Simulation summary

rhombohedral tantalum niobium nitride (Ta2NbN3) in R32, No. 155, neutral vacant tantalum site, 24-atom host supercell by DFT-PBEsol (remark: doubtful) => M_tot per cell 1.01 μB
tetragonal scheelite BiVO4 in I41/a, Cl substituting for O, 3.12% Cl by DFT (LDA) => M_tot per cell 1 μB, largest local spin magnetic moment μ_spin 0.954 μB
orthorhombic Ge3O8Zr in Immm, No. 71, germanium-site niobium (site 2 of 2), 1/6 substitution by DFT-r2SCAN => M_tot per cell 0.958 μB, largest local spin magnetic moment μ_spin 0.693 μB
tetragonal calcium magnesium fluoride (CaMgF4) in I41md, No. 109, calcium-site copper, 1/4 substitution by DFT-PBE => M_tot per cell 1 μB, largest local spin magnetic moment μ_spin 0.734 μB
tetragonal γ-lithium aluminum oxide, oxygen-site nitrogen, doped with 12.5% nitrogen by PBE+D3 => M_tot per cell 1 μB, largest local spin magnetic moment μ_spin 0.914 μB
buetschliite (C2CaK2O6), carbon-site aluminum, doped with 25% aluminum by DFT-r2SCAN (remark: doubtful: the moment doesn't fit the electron count, so bands are partly filled on this k-mesh) => M_tot per cell 0.875 μB, largest local spin magnetic moment μ_spin 0.272 μB
tetragonal Hf3N4 (hafnium(IV) nitride) in I41/amd, No. 141, hafnium-site aluminum (4-fold site), 1/12 substitution by DFT-PBE => M_tot per cell 0.991 μB, largest local spin magnetic moment μ_spin 0.091 μB
3R-copper scandium oxide, neutral hydrogen interstitial, 28-atom host supercell by revTPSS => M_tot per cell 1 μB, largest local spin magnetic moment μ_spin 0.197 μB
rhombohedral Al3CdGaO8Zn in R3m, No. 160, neutral cadmium-on-aluminum antisite defect, 28-atom host supercell by DFT-PBEsol (remark: doubtful) => M_tot per cell 0.107 μB, largest local spin magnetic moment μ_spin 0.016 μB
tetragonal BrCs2I5Sn in I4mm, No. 107, tin-site niobium, 1/4 substitution by DFT-r2SCAN => M_tot per cell 0.973 μB, largest local spin magnetic moment μ_spin 0.651 μB
rhombohedral ZnSiN2 (zinc silicon nitride) in R3m, No. 160, zinc-site gallium, 1/7 substitution by DFT-PBE (remark: doubtful) => M_tot per cell 0.220 μB, largest local spin magnetic moment μ_spin 0.010 μB
rhombohedral sodium lithium niobium oxide (NaLiNb2O6) in R3, No. 146, neutral vacant lithium site, 40-atom host supercell by DFT (LDA) => M_tot per cell 0.972 μB, largest local spin magnetic moment μ_spin 0.077 μB
HfZrGe2O8 in I-4, Ga substituting for Ge (site 2 of 2), 25% Ga by DFT-r2SCAN => M_tot per cell 1 μB, largest local spin magnetic moment μ_spin 0.116 μB
rhombohedral ordered NaCl0.5Br0.5 in R-3m, No. 166, neutral vacant chlorine site, 28-atom host supercell by DFT-PBE => M_tot per cell 1 μB, largest local spin magnetic moment μ_spin 0.013 μB
trigonal AlB2P3 in P3m1, No. 156, aluminum-site lead, 1/4 substitution by rSCAN (remark: doubtful) => M_tot per cell 0.452 μB, largest local spin magnetic moment μ_spin 0.058 μB
MoSSe, As substituting for S in a sheet, 25% As by DFT-PBE (remark: doubtful) => M_tot per cell 0.002 μB, largest local spin magnetic moment μ_spin 0.000 μB
monoclinic O8PbSi3 in C2, No. 5, neutral fluorine interstitial, 24-atom host supercell by mBJ => M_tot per cell 1 μB, largest local spin magnetic moment μ_spin 0.683 μB
trigonal ordered Mg0.5Zn0.5O in P3m1, No. 156, zinc-site gallium (site 3 of 3), doped with 16.7% gallium by DFT (LDA) (remark: doubtful) => M_tot per cell 0.126 μB, largest local spin magnetic moment μ_spin 0.050 μB
rhombohedral AlGaInO6Y in R3, No. 146, indium-site zinc, 1/4 substitution by AM05+U => M_tot per cell 0.998 μB, largest local spin magnetic moment μ_spin 0.094 μB
trigonal Ga3InSSe3 in P3m1, No. 156, selenium-site chlorine (site 1 of 3), 1/12 substitution by PBE+D3(BJ) (remark: doubtful: the moment doesn't fit the electron count, so bands are partly filled on this k-mesh) => M_tot per cell 0.556 μB, largest local spin magnetic moment μ_spin 0.030 μB
AlBN2 in Cm, Zn substituting for B (site 3 of 3), 16.7% Zn by PBE+D3(BJ) (remark: doubtful) => M_tot per cell 0.479 μB, largest local spin magnetic moment μ_spin 0.086 μB
orthorhombic potassium yttrium copper sulfide (KY2CuS4) in Cmcm, No. 63, sulfur-site arsenic (next to 4 Y), 1/16 substitution by r2SCAN+D3(BJ) => M_tot per cell 0.978 μB, largest local spin magnetic moment μ_spin 0.356 μB
trigonal AsBr3Cl2Mg4 in P31m, No. 157, neutral vacant magnesium site (next to 2 As and 3 Br), 30-atom host supercell by r2SCAN+rVV10 => M_tot per cell 2 μB, largest local spin magnetic moment μ_spin 0.363 μB
AlN in F-43m, neutral N vacancy, 32-atom cell by DFT-r2SCAN => M_tot per cell 0.951 μB, largest local spin magnetic moment μ_spin 0.027 μB
tetragonal ThOSe (thorium oxyselenide) in P4/nmm, No. 129, neutral vacant selenium site, 24-atom host supercell by DFT-PBEsol (remark: doubtful: the moment doesn't fit the electron count, so bands are partly filled on this k-mesh) => M_tot per cell 0.815 μB, largest local spin magnetic moment μ_spin 0.025 μB
triclinic MnSb2Se4 in P-1, No. 2, neutral interstitial antimony, 28-atom host supercell by r2SCAN+rVV10 (remark: not the ground state) => M_tot per cell 19 μB, largest local spin magnetic moment μ_spin 4.345 μB
Cu2O in Pn-3m, Mn substituting for Cu, 1 in 32 by DFT-PBE (remark: doubtful: the moment doesn't fit the electron count, so bands are partly filled on this k-mesh) => M_tot per cell 4.25 μB, largest local spin magnetic moment μ_spin 3.313 μB
rhombohedral CNNaO in R3m, No. 160, neutral vacant sodium site, 52-atom host supercell by r2SCAN+D4 => M_tot per cell 1 μB, largest local spin magnetic moment μ_spin 0.040 μB
monoclinic As2S3 (arsenic(III) sulfide) in C2/m, No. 12, arsenic-site tin (6-fold site), 1/12 substitution by rev-vdW-DF2 (remark: doubtful: the moment doesn't fit the electron count, so bands are partly filled on this k-mesh) => M_tot per cell 0.666 μB, largest local spin magnetic moment μ_spin 0.130 μB
rhombohedral Al2O3 (aluminum oxide) in R-3, No. 148, aluminum-site germanium (site 2 of 3), doped with 6.25% germanium by TPSS => M_tot per cell 1 μB, largest local spin magnetic moment μ_spin 0.370 μB
NiO in R-3m, Fe substituting for Ni, under -3% of biaxial strain in the (0001) plane, 1 in 14 by revPBE (remark: doubtful: the moment doesn't fit the electron count, so bands are partly filled on this k-mesh) => M_tot per cell 2.464 μB, largest local spin magnetic moment μ_spin 3.378 μB
rhombohedral perovskite AlBiO3, bismuth-site tin, 1/8 substitution by DFT-PBEsol => M_tot per cell 0.998 μB, largest local spin magnetic moment μ_spin 0.344 μB